First-principles data

Crystal; Symmetry; expt.; Theory; Result
LaFeIrO6; P312, no. 149; -; r2SCAN+U; maximum spin moment within an atomic sphere 3.93 μB
Ba2CaCu2ZnO6; P4/mmm, no. 123; -; r2SCAN+U; maximum spin moment within an atomic sphere 0.55 μB
Ba2FeO3Br; P4/nmm, no. 129; -; r2SCAN+U+rVV10; maximum spin moment within an atomic sphere 3.75 μB
V5Ru6Sb; C2/m, no. 12; -; r2SCAN; maximum spin moment within an atomic sphere 0.76 μB
MgCrO(PO4); C2/c; -; r2SCAN+U; "maximum spin moment within an atomic sphere 2.29 μB; energy of the lowest competing magnetic order relative to the lowest altermagnetic order -1.3 meV per magnetic atom"
La12Fe3In2; I4/mmm, no. 139; -; r2SCAN; maximum spin moment within an atomic sphere 2.93 μB
Ti2Ta2Zn; Fmmm, no. 69; -; r2SCAN; maximum spin moment within an atomic sphere 0.63 μB
TlUSe2Cl; P21/m, no. 11; -; r2SCAN+rVV10; maximum spin moment within an atomic sphere 1.87 μB
CeIr2B2C; I4/mmm, no. 139; -; r2SCAN; maximum spin moment within an atomic sphere 0.46 μB
K2Cr3Cl2F6; P21/c, no. 14; -; r2SCAN+U; "maximum spin moment within an atomic sphere 3.09 μB; energy of the lowest competing magnetic order relative to the lowest altermagnetic order -3.2 meV per magnetic atom"
SrSnIrO6; P-31c, no. 163; -; r2SCAN; maximum spin moment within an atomic sphere 1.12 μB
AgPdRhF6; P42nm; -; r2SCAN; "maximum spin moment within an atomic sphere 1.35 μB; energy of the lowest competing magnetic order relative to the lowest altermagnetic order -9.2 meV per magnetic atom"
Li3NiCoMnO6; C2, no. 5; -; r2SCAN+U; maximum spin moment within an atomic sphere 2.66 μB
Hf2Co2Al; Immm; -; r2SCAN; maximum spin moment within an atomic sphere 0.36 μB
In2AlMoO6; R3, no. 146; -; r2SCAN+U; maximum spin moment within an atomic sphere 1.75 μB
SrMn5P3; Cmcm, no. 63; -; r2SCAN; "maximum spin moment within an atomic sphere 3.45 μB; energy of the lowest competing magnetic order relative to the lowest altermagnetic order -69 meV per magnetic atom"
CsCmTe2; R-3m, no. 166; -; r2SCAN+rVV10; maximum spin moment within an atomic sphere 6.85 μB
K3ZnFe2F9; C2, no. 5; -; r2SCAN+U; "maximum spin moment within an atomic sphere 3.43 μB; average spin splitting in the highest 1 eV of occupied states 0.012 eV; splitting between spin-up and spin-down bands averaged over the bottom 1 eV of empty states 0.036 eV; energy of the lowest competing magnetic order relative to the lowest altermagnetic order 0.9 meV per magnetic atom"
UNiSb2; P4/nmm, no. 129; -; r2SCAN; maximum spin moment within an atomic sphere 2.40 μB
CoRh2Se4; C2/m, no. 12; -; r2SCAN; maximum spin moment within an atomic sphere 2.19 μB
Ti2Cu3; Cmcm; -; r2SCAN; maximum spin moment within an atomic sphere 0.65 μB
CaMnF6; C2/m, no. 12; -; r2SCAN+U; maximum spin moment within an atomic sphere 2.49 μB
CrFe; Cmme; -; r2SCAN; maximum spin moment within an atomic sphere 2.58 μB
EuPd3B; Pm-3m, no. 221; -; r2SCAN; maximum spin moment within an atomic sphere 6.71 μB
YFe2Co2B; Cmm2, no. 35; YFe2Co2B (P6/mmm): ordered moment = 1.3 μB (for Fe, 300 K, 6i site, neutron diffraction); r2SCAN; maximum spin moment within an atomic sphere 2.89 μB
L21 Fe2MnSi; -; -; r2SCAN; maximum spin moment within an atomic sphere 2.76 μB
Rb2AuPuO6; I4/mmm, no. 139; -; r2SCAN+U; maximum spin moment within an atomic sphere 1.03 μB
VSe3; P21/m, no. 11; -; r2SCAN+rVV10; maximum spin moment within an atomic sphere 1.36 μB
Cu5Mn2O2(PO4)4; C2, no. 5; -; r2SCAN+U; maximum spin moment within an atomic sphere 3.29 μB
La2Co2SiC; Immm; -; r2SCAN; maximum spin moment within an atomic sphere 0.66 μB
CrSiSe2F; P4/mmm, no. 123; -; r2SCAN; maximum spin moment within an atomic sphere 4.12 μB
Ba2Ti2O5; P4/mmm, no. 123; -; r2SCAN+U; maximum spin moment within an atomic sphere 0.38 μB